| Compound | Symmetry | System | Method | Remark | Result | experiment |
|---|---|---|---|---|---|---|
| PtAg5 | P4/mmm | - | r²SCAN+SOC | - | DOS within ~0.2 eV of E_F 0.346 states/eV per atom | - |
| MnAlTe4 | P2/m | sheet, 2 layers | rev-vdW-DF2+SOC | - | calculated E_gap 0.00 eV | - |
| ZrNbIr10 | C2/m | - | DFT-LDA | - | DOS within ~0.4 eV of E_F 0.778 states/eV per atom | - |
| FeYF6 | C2/m | isolated sheet, 2 layers | HSE06 hybrid DFT | - | valence band maximum below the vacuum level 10.62 eV | - |
| Al2Ga4N5P | R3 | - | GW (G0W0@r²SCAN) | - | calculated largest energy gap near the Fermi level 3.278 eV; calculated HOMO-LUMO gap 3.278 eV | - |
| AlGaBSb3 | Imm2 | - | GGA-PBEsol | - | mean atomic volume 24.9 Å^3/atom | - |
| Cd2Mg2S3Te | R3m | - | MACE-MPA-0 (machine-learned potential) | - | mean atomic volume 27.5 Å^3/atom | - |
| Ruddlesden-Popper Zn2K3F7 | - | - | DD-PBE0 | - | calculated largest energy gap near the Fermi level 9.724 eV; calculated HOMO-LUMO gap 9.724 eV | - |
| Sn4PtS9Se | Cm | sheet, 2 layers | rVV10 | doubtful | valence band maximum below the vacuum level 6.64 eV | - |
| Y2C electride | R-3m | (11-20) surface, 8.9 Å film | PET-OMAD-S (machine-learned potential) | - | E_surf 1.16 J m-2 | - |
| GaZr3N | Cmcm | oxygen replacing nitrogen, 1 in 6 | HSE06 hybrid DFT | - | DOS within ~0.4 eV of E_F 0.406 states/eV per atom | - |
| scandium orthoaluminate | - | (010)-oriented film, about 8 Å thick (on the ordered crystal's own axes), with Ga for the outermost Sc | DFT-LDA | - | valence band maximum below the vacuum level 6.68 eV | - |
| CoCu3 | C2/m | (010) surface, 6.1 Å film | r2SCAN meta-GGA | - | WF 4.37 eV | - |
| A15 IrV3 | - | germanium replacing iridium, 1 in 8 | MS-B86bl | doubtful: it includes the strain energy of another functional's geometry | substitution energy 0.87 eV | - |
| AlZn2CuTe4 | I-42m | tin replacing aluminum, 1 in 5 | GGA-PBEsol | doubtful: the k-mesh, or the interpolation on it, may be too coarse | total spin magnetic moment of the cell 0.247 Bohr magnetons; largest atomic spin magnetic moment 0.034 Bohr magnetons | - |
| manganese tungsten oxide | P-1 | copper replacing manganese, 1 in 6 | r2SCAN meta-GGA | - | substitution energy 2.92 eV | - |
| Sr2AlNbO6 | I4/m | neutral Al vacancy, 40-atom cell | r2SCAN meta-GGA | doubtful: the moment doesn't fit the electron count, so bands are partly filled on this k-mesh | total spin magnetic moment of the cell 2.635 Bohr magnetons; largest atomic spin magnetic moment 0.357 Bohr magnetons | - |
| ZnHf2C (10-10) | P63/mmc | 5.6 Å film | HSE06 hybrid DFT | - | WF 3.74 eV | - |
| corundum-type diindium trisulfide | - | titanium replacing indium, 1 in 16 | HSE06 hybrid DFT | doubtful | calculated largest energy gap near the Fermi level 0.934 eV | undoped In2S3 (β, I41/amd): band gap = 2.0 eV |
| TaW3S7Se | Cm | Br substituting for S (site 2 of 7), 1 in 14 | HSE06+D3(BJ) | doubtful: the average over energy may be far from the value at the Fermi level itself, and can even change the other way | DOS within ~0.4 eV of E_F 0.119 states/eV per atom | - |
| Sc3ZrSn2N2 | P3m1 | Nb substituting for Zr, 1 in 4 | r2SCAN meta-GGA | - | substitution energy 1.11 eV | - |
| Al5Rh2 | P63/mmc | germanium replacing aluminum (next to 6 Al and 6 Rh), 1 in 20 | HSE06 hybrid DFT | - | substitution energy 1.69 eV | - |
| Cu2Ag2Pt3 | C2/m | - | HSE06 hybrid DFT | - | calculated E_gap 0.00 eV | - |
| ZnNi2V | P4/mmm | mercury replacing zinc, 1 in 8 | r²SCAN+SOC | - | substitution energy 1.29 eV | - |
| lanthanum indium oxide (010) | P21/m | 8.2 Å film | TASK | - | valence band maximum below the vacuum level 5.19 eV | - |
| Ir3Sc2Y | P4/mmm | - | GGA-PBEsol | - | mean atomic volume 17.2 Å^3/atom | - |
| TaW2Mo | Immm | (010) surface, 8.9 Å film | GGA-PBEsol | - | E_surf 3.32 J m-2 | - |
| Ti4Zr3As4 | Immm | - | HSE06 hybrid DFT | - | enthalpy of formation -1.05 eV per atom | - |
| Cu2LiSi (110) | Fm-3m | 8.0 Å film | rMS-RPBEl | - | WF 3.82 eV | - |
| YHSe2 | P21/m | - | r²SCAN+D3(BJ) | - | CBM effective mass 1.10 m_0 | - |
| PbCa2Br6 | - | isolated sheet | GAM | - | calculated largest energy gap near the Fermi level 3.583 eV; calculated HOMO-LUMO gap 3.583 eV | - |
| Ga2Ni2Ba (100) | I4/mmm | 10.4 Å film | HSE06 hybrid DFT | - | DOS within ~0.2 eV of E_F 0.491 states/eV per atom | - |